DFT results

KAg2PSe4 (100) [I-42m, No. 121] (6.8 Å film) was studied in MS0, where its calculated minimum vertical band gap equals 1.640 eV. A neutral tellurium vacancy defect (v_Te) (site 5 of 10) in Ge4Bi3InTe10 [Pm, No. 6] (36-atom cell, from the pure elements) was studied in r²SCAN+rVV10, where its E_f equals 1.49 eV.